Calculated properties

With TM, we obtain for the MoO4Zr(110) surface [I4_1/amd] (film thickness 5.3 Å) a total magnetic moment per atom of 0.3 Bohr magnetons per atom.
Calculations on Ag4Au4Cu2Mn [Cm] with HISS yield a total magnetic moment per atom of 0.4 Bohr magnetons per atom.
With r²SCAN, we obtain for MnRu2Al5 [I4/mmm] a total magnetic moment per atom of 0.2 Bohr magnetons per atom.
With HSE, we obtain for the Fe2Ir3Zn(101) surface [P4/mmm] (film thickness 10.4 Å) a total magnetic moment per atom of 1.5 Bohr magnetons per atom.
With GGA-PBEsol, we obtain for AsSbSe2U2 [P2_1/m] a total magnetic moment per atom of 0.8 Bohr magnetons per atom.
With HSE, we obtain for Br2C4Cs2N4NiPd [I4/mmm] a total magnetic moment per atom of 0.1 Bohr magnetons per atom.
With GGA-PBEsol, we obtain for the LaNiO3(010) surface [C2/c] (film thickness 10.9 Å) a total magnetic moment per atom of 0.0 Bohr magnetons per atom.
Calculations on the Fe5NiPt4(110) surface [Pmmm] (film thickness 8.6 Å) with r²SCAN yield a total magnetic moment per atom of 1.8 Bohr magnetons per atom.
With r²SCAN, we obtain for the Al5CoCu2Rh2(010) surface [Amm2] (film thickness 6.3 Å) a total magnetic moment per atom of 0.1 Bohr magnetons per atom.
Calculations on Co5Pd2 [C2/m] with LDA yield a total magnetic moment per atom of 1.3 Bohr magnetons per atom.
Calculations on the (10-10) surface of KFeMo2O8 [P-3m1] (14.8 Å film) with GGA-PBEsol (remark: doubtful: two programs disagree under PBEsol) yield a total magnetic moment per atom of 0.4 Bohr magnetons per atom.
Calculations on the (001) surface of GdLuO3 [Pnma] (8.4 Å film) with PBEsol+SOC yield a total magnetic moment per atom of 1.4 Bohr magnetons per atom.